First-principles data

crystal & symmetry & method & result \\
\hline
Ca-Ir-Au compound Ca8IrAu2 & Cm, #8 & r2SCAN meta-GGA & ρλ along the worst axis 51.7 ×10⁻¹⁶ Ω m² \\
BaUTe4 & C2/m & r2SCAN+rVV10 & ρλ along the worst axis 588 ×10⁻¹⁶ Ω m²; spin polarization of the current -72 % \\
Fe-Ir-Ga compound Fe5Ir6Ga & Cmmm, #65 & r2SCAN meta-GGA & ρλ along the worst axis 74.2 ×10⁻¹⁶ Ω m² \\
Sr-Zn-Al-Sn compound Sr2Zn3AlSn4 & P-4m2, #115 & r2SCAN meta-GGA & ρλ along the worst axis 416 ×10⁻¹⁶ Ω m² \\